First-principles data

formula; case; functional; remark; result
V_O+H+F near the interface of amorphous HfO₂ on amorphous InGaZn₄O₇; z = 0.6 Å into amorphous InGaZn₄O₇, with z = 0 at interface 1; HISS; "one site in one model; a metastable level in HSE06; the same calculation in HSE06 missed its lab check"; +1/0 CTL referenced to the VBM of amorphous InGaZn₄O₇ 1.20 eV
V_O + 2 H near the a-Al₂O₃/a-InGaZn₄O₇ interface; z = 2.2 Å into amorphous InGaZn₄O₇, with z = 0 at interface 1; TASK; "one site in one model; the glass itself may hold the carrier; the same calculation in HSE06 missed its lab check"; +2/0 CTL referenced to the VBM of amorphous InGaZn₄O₇ 1.59 eV